Simulation summary

Crystal, Space group, Functional, Energy of mixing from SnSi6C and SnGe6C in the Cm structure [meV/atom]
SnSiGe5C, Cm, BEEF-vdW, 20.00